r2SCAN+rVV10 gives AuF2 in Cmce a ⟨V_Bader⟩(Au) of 19.0 Å^3 and a ⟨V_Bader⟩(F) of 12.8 Å^3.

r²SCAN predicts that Pr₂Cr₃Co₁₄ in R3̄m has a ⟨V_Bader⟩(Pr) of 18.5 Å^3, a ⟨V_Bader⟩(Cr) of 10.9 Å^3 and a ⟨V_Bader⟩(Co) of 13.3 Å^3.

r2SCAN+rVV10 predicts that C15H15BF4N2 in P21 has a ⟨V_Bader⟩(C) of 10.2 Å^3, a ⟨V_Bader⟩(H) of 5.8 Å^3, a ⟨V_Bader⟩(B) of 1.0 Å^3, a ⟨V_Bader⟩(N) of 11.3 Å^3 and a ⟨V_Bader⟩(F) of 15.9 Å^3.

r2SCAN+rVV10 gives Tm5Bi3 in Pnma a ⟨V_Bader⟩(Tm) of 19.9 Å^3 and a ⟨V_Bader⟩(Bi) of 40.1 Å^3.

r2SCAN+rVV10 gives C₁₆H₁₃NO₃ in P1̄ a ⟨V_Bader⟩(C) of 9.4 Å^3, a ⟨V_Bader⟩(H) of 6.1 Å^3, a ⟨V_Bader⟩(O) of 16.1 Å^3 and a ⟨V_Bader⟩(N) of 16.0 Å^3.

r2SCAN+rVV10 predicts that Cs₃TlCe₂Se₆ in C2/m has a ⟨V_Bader⟩(Cs) of 38.6 Å^3, a ⟨V_Bader⟩(Tl) of 31.2 Å^3, a ⟨V_Bader⟩(Ce) of 20.2 Å^3 and a ⟨V_Bader⟩(Se) of 37.9 Å^3.

r2SCAN+rVV10 gives C₈H₁₆Cl₂O₂Pt in C2/c a ⟨V_Bader⟩(Pt) of 22.1 Å^3, a ⟨V_Bader⟩(H) of 6.5 Å^3, a ⟨V_Bader⟩(C) of 9.1 Å^3, a ⟨V_Bader⟩(O) of 13.8 Å^3 and a ⟨V_Bader⟩(Cl) of 31.4 Å^3.

r2SCAN+rVV10 predicts that Cs₃Sc₂Br₉ in P6₃/mmc has a ⟨V_Bader⟩(Cs) of 38.1 Å^3, a ⟨V_Bader⟩(Sc) of 10.3 Å^3 and a ⟨V_Bader⟩(Br) of 38.0 Å^3.

r²SCAN gives YSc₁₂Al₃ in P4/mmm a ⟨V_Bader⟩(Y) of 25.6 Å^3, a ⟨V_Bader⟩(Sc) of 18.6 Å^3 and a ⟨V_Bader⟩(Al) of 37.3 Å^3.

r2SCAN+rVV10 predicts that Cs₄Ce₃AgS₈ in R3̄m has a ⟨V_Bader⟩(Cs) of 35.8 Å^3, a ⟨V_Bader⟩(Ag) of 21.1 Å^3, a ⟨V_Bader⟩(Ce) of 19.2 Å^3 and a ⟨V_Bader⟩(S) of 31.5 Å^3.

r2SCAN+U+rVV10 predicts that CoSeO3·H2O in P21/c has a ⟨V_Bader⟩(Co) of 9.3 Å^3, a ⟨V_Bader⟩(H) of 1.7 Å^3, a ⟨V_Bader⟩(Se) of 15.6 Å^3 and a ⟨V_Bader⟩(O) of 14.2 Å^3.

r2SCAN+U predicts that Ca₂NiTeO₆ in P2₁/c has a ⟨V_Bader⟩(Ca) of 11.3 Å^3, a ⟨V_Bader⟩(Ni) of 8.8 Å^3, a ⟨V_Bader⟩(Te) of 8.3 Å^3 and a ⟨V_Bader⟩(O) of 12.7 Å^3.

r²SCAN predicts that SrRh in Cmcm has a ⟨V_Bader⟩(Sr) of 21.8 Å^3 and a ⟨V_Bader⟩(Rh) of 33.4 Å^3.

r²SCAN gives RbCoH3 in P63/mmc a ⟨V_Bader⟩(Rb) of 28.2 Å^3, a ⟨V_Bader⟩(Co) of 12.8 Å^3 and a ⟨V_Bader⟩(H) of 9.1 Å^3.

r²SCAN gives Mn₂Ni₉Ir in P4/mmm a ⟨V_Bader⟩(Mn) of 10.2 Å^3, a ⟨V_Bader⟩(Ni) of 11.2 Å^3 and a ⟨V_Bader⟩(Ir) of 16.0 Å^3.

r2SCAN+rVV10 predicts that La2YZrO in P4/mmm has a ⟨V_Bader⟩(La) of 27.6 Å^3, a ⟨V_Bader⟩(Y) of 20.1 Å^3, a ⟨V_Bader⟩(Zr) of 37.1 Å^3 and a ⟨V_Bader⟩(O) of 12.6 Å^3.

r²SCAN predicts that La₂Pt₃ in Cmce has a ⟨V_Bader⟩(La) of 21.1 Å^3 and a ⟨V_Bader⟩(Pt) of 23.8 Å^3.

r2SCAN+rVV10 gives Mn₂PtS₆ in C2/m a ⟨V_Bader⟩(Mn) of 9.0 Å^3, a ⟨V_Bader⟩(Pt) of 15.3 Å^3 and a ⟨V_Bader⟩(S) of 23.1 Å^3.

r²SCAN gives Ni₃Zn₂Ga in P3̄m1 a ⟨V_Bader⟩(Ni) of 12.0 Å^3, a ⟨V_Bader⟩(Zn) of 11.0 Å^3 and a ⟨V_Bader⟩(Ga) of 11.9 Å^3.

r²SCAN gives Ni₄As₃SeS₄ in R3 a ⟨V_Bader⟩(Ni) of 10.9 Å^3, a ⟨V_Bader⟩(As) of 17.6 Å^3, a ⟨V_Bader⟩(Se) of 19.0 Å^3 and a ⟨V_Bader⟩(S) of 18.1 Å^3.

r²SCAN gives BaY₂GeN₄ in Cmcm a ⟨V_Bader⟩(Ba) of 23.1 Å^3, a ⟨V_Bader⟩(Y) of 13.1 Å^3, a ⟨V_Bader⟩(Ge) of 9.4 Å^3 and a ⟨V_Bader⟩(N) of 16.3 Å^3.

r²SCAN predicts that Sr3Ag2Sn2 in Pbcm has a ⟨V_Bader⟩(Sr) of 21.9 Å^3, a ⟨V_Bader⟩(Ag) of 29.0 Å^3 and a ⟨V_Bader⟩(Sn) of 42.8 Å^3.

r2SCAN+rVV10 gives CsPbBeCl₅ in C2/c a ⟨V_Bader⟩(Cs) of 38.8 Å^3, a ⟨V_Bader⟩(Pb) of 24.8 Å^3, a ⟨V_Bader⟩(Be) of 1.9 Å^3 and a ⟨V_Bader⟩(Cl) of 34.4 Å^3.

r²SCAN gives LaZn₂P₂ in P3̄m1 a ⟨V_Bader⟩(La) of 22.3 Å^3, a ⟨V_Bader⟩(Zn) of 14.2 Å^3 and a ⟨V_Bader⟩(P) of 24.8 Å^3.

r2SCAN+rVV10 gives Cs₂CdI₂Cl₂ in I4/mmm a ⟨V_Bader⟩(Cs) of 37.8 Å^3, a ⟨V_Bader⟩(Cd) of 17.0 Å^3, a ⟨V_Bader⟩(I) of 54.8 Å^3 and a ⟨V_Bader⟩(Cl) of 29.6 Å^3.

r²SCAN gives Ca₂RuZnN in P4/mmm a ⟨V_Bader⟩(Ca) of 13.5 Å^3, a ⟨V_Bader⟩(Ru) of 25.5 Å^3, a ⟨V_Bader⟩(Zn) of 28.6 Å^3 and a ⟨V_Bader⟩(N) of 12.6 Å^3.

r2SCAN+rVV10 predicts that Cs₂Rb₃KH₆ in C2/m has a ⟨V_Bader⟩(Cs) of 41.0 Å^3, a ⟨V_Bader⟩(Rb) of 31.9 Å^3, a ⟨V_Bader⟩(K) of 25.4 Å^3 and a ⟨V_Bader⟩(H) of 20.7 Å^3.

r²SCAN predicts that LaNiCuGa5 in Imm2 has a ⟨V_Bader⟩(La) of 22.4 Å^3, a ⟨V_Bader⟩(Ni) of 14.9 Å^3, a ⟨V_Bader⟩(Cu) of 15.1 Å^3 and a ⟨V_Bader⟩(Ga) of 16.9 Å^3.

r2SCAN+rVV10 gives LaCuTe₂ in P2/m a ⟨V_Bader⟩(La) of 23.0 Å^3, a ⟨V_Bader⟩(Cu) of 16.5 Å^3 and a ⟨V_Bader⟩(Te) of 40.6 Å^3.

r2SCAN+rVV10 predicts that Sr₄Ag₃Bi₈ in P4̄m2 has a ⟨V_Bader⟩(Sr) of 19.9 Å^3, a ⟨V_Bader⟩(Ag) of 23.2 Å^3 and a ⟨V_Bader⟩(Bi) of 38.3 Å^3.

r2SCAN+rVV10 predicts that Rb₃LaP₂S₈ in P2₁ has a ⟨V_Bader⟩(Rb) of 27.9 Å^3, a ⟨V_Bader⟩(La) of 20.8 Å^3, a ⟨V_Bader⟩(P) of 9.8 Å^3 and a ⟨V_Bader⟩(S) of 31.7 Å^3.

r2SCAN+U gives SrMn₂O₄ in Pmmn a ⟨V_Bader⟩(Sr) of 18.0 Å^3, a ⟨V_Bader⟩(Mn) of 8.3 Å^3 and a ⟨V_Bader⟩(O) of 14.6 Å^3.